DFT results

When trigonal TaSnTiSe$_{6}$ (space group P3m1, #156) is calculated with rVV10, the mean density of states in a window of roughly ±0.2 eV centred on E$_{F}$ is 0.385 states/eV per atom, the G$_{VRH}$ is 21.40 GPa, the E$_{VRH}$ is 54.17 GPa, the C11 is 109.2 GPa, the C12 is 28.88 GPa and the C13 is 15.45 GPa.